First-principles data

compound	space group	system	functional	remark	result
Al/Ni-terminated NiAl(110) with adsorbed CH<sub>3</sub>O	-	-	rev-vdW-DF2	-	net Bader charge on the adsorbate -0.87 e; work function change on adsorption (one adsorbate per 0.94 nm²) -0.63 eV; highest harmonic wavenumber of the adsorbate 3027 cm-1
V_O in a-In-Ga-O (In:Ga = 1:2)	-	180-atom sample no. 3	r2SCAN + transition-state theory	a learned potential made the glass; not checked against measurements	log10 of the defect's diffusivity in cm²/s (at 100 °C, Fermi level at the conduction band minimum, with trapping at charge 0) -14.8; log10 of the defect's diffusivity in cm²/s (at 200 °C, Fermi level at the conduction band minimum, with trapping at charge 0) -11.8; log10 of the defect's diffusivity in cm²/s (at 300 °C, Fermi level at the conduction band minimum, with trapping at charge 0) -9.9; log10 of the defect's diffusivity in cm²/s (at 400 °C, Fermi level at the conduction band minimum, with trapping at charge 0) -8.6
polar orthorhombic (Pca21) ZrO<sub>2</sub> with Sn on 25% of the cation sites	-	stress-free, one quasi-random Zr24Sn8O64 cell	r2SCAN+rVV10	-	volume per cation site 34.26 Å³; mean polar displacement of the anions from their fluorite sites 0.217 Å
dissociative ionisation of gas-phase CH<sub>2</sub>ClCH<sub>2</sub>Cl by electron impact, giving CH<sub>2</sub>Cl⁺, neutral CH<sub>2</sub>Cl and 2 outgoing electrons	-	parent molecule: 1,2-dichloroethane	B2GP-PLYP-D3(BJ)//ωB97X-D3(BJ)	this method's mean absolute error is over its lab check's limit	thermochemical threshold energy at 0 K 12.32 eV
a 5-layer stack of WS2 in AbA BcB CbC AcA CbC stacking	-	sites lettered from the bottom, anions in capitals	rev-vdW-DF2 with spin-orbit coupling	not checked against measurements	mean electrostatic potential at layer 2's atoms minus layer 1's (from the bottom) -51.9 mV; mean electrostatic potential at layer 3's atoms minus layer 2's (from the bottom) 0.1 mV; mean electrostatic potential at layer 4's atoms minus layer 3's (from the bottom) 60.2 mV; mean electrostatic potential at layer 5's atoms minus layer 4's (from the bottom) -68.0 mV
methylated amorphous SiO2 (a model of SiOCH), with 2.8 Si-CH3 and 1.4 OH per nm²	-	reaction O-H* + RuCp2 → O-Ru(C5H5)* + CpH (RuCp2 = bis(cyclopentadienyl)ruthenium), 1.45 nm² cell	ωB97M-V//r2SCAN+rVV10	r2SCAN+rVV10 missed its lab check on barriers; a lower path may exist; one patch of a glass that a learned potential made; the slab may have a lower form	activation barrier (from the adsorbed state) 2.46 eV; transition-state energy (relative to the separated reactants) 1.65 eV
bare C54-TiSi2(001)	-	O atom (bonded to C, and to Si and Ti of the surface) of intact adsorbed CoCp(CO)2, coverage 0.64 per nm²	r2SCAN ΔSCF on r2SCAN+rVV10 geometries	its lab check passed, but had no case like this; the thin slab distorts; the surface is metastable, as it has a lower form; at best metastable, as a reacted form is lower; a bond of the surface opens	core-level O 1s binding energy (from the Fermi level, calibrated to one measured line) 531.68 eV
amorphous-phase InGaZnO<sub>4</sub>	-	O atom (bonded to 2 Ga and 1 Zn; 2.76 Å from the defect) at an O vacancy holding one H (charge -1; as H on metal; the missing O was bonded to 2 Ga and 1 Zn; nearest metals Ga at 1.9 Å, Zn at 2.5 Å, Ga at 2.9 Å, Ga at 3.1 Å and In at 3.6 Å)	LAK on r2SCAN geometries	such values missed their lab check; a learned potential made the glass; metals trap two of the electrons, and in HSE06 such forms are almost never as stable as charge +1; includes a lasting rearrangement of the glass	quadrupole coupling C_Q of ¹⁷O 5.14 MHz
amorphous In-Zn oxide (In:Zn = 1:1)	-	O atom (bonded to 2 In and 2 Zn at 1.93 to 2.23 Å), defect-free, quenched sample 1	HSE06 on r2SCAN geometries	such values missed their lab check; a learned potential made the glass	quadrupole coupling C_Q of ¹⁷O -1.19 MHz
Ru2 Si1	Pnma, No. 62	-	optB88-vdW//rev-vdW-DF2	-	harmonic enthalpy of formation at 298 K -0.303 eV/atom
a-Si<sub>3</sub>N<sub>4</sub> with 4.3 F/nm² and 4.3 NH/nm²	-	Mo(CO)6 adsorbed, 1.16 nm² cell	transition-state theory on optB88-vdW//r2SCAN+rVV10	not checked against measurements; one patch of a glass that a learned potential made; the slab has a lower form	Arrhenius activation energy of molecular desorption (250 °C) 0.61 eV; log10 of the rate constant of molecular desorption in s⁻¹ (150 °C) 9.5; log10 of the rate constant of molecular desorption in s⁻¹ (250 °C) 10.9; log10 of the rate constant of molecular desorption in s⁻¹ (350 °C) 11.8; log10 of the rate constant of molecular desorption in s⁻¹ (450 °C) 12.5
gas-phase reaction SbMe2(SMe) → SbMe2 + SMe	-	-	a collision-limit estimate on ωB97M(2)//PBE0-D3(BJ)	not checked against measurements	log10 of an upper bound on the high-pressure rate constant in s⁻¹ (200 °C) -9.9; log10 of an upper bound on the high-pressure rate constant in s⁻¹ (300 °C) -5.0; log10 of an upper bound on the high-pressure rate constant in s⁻¹ (400 °C) -1.6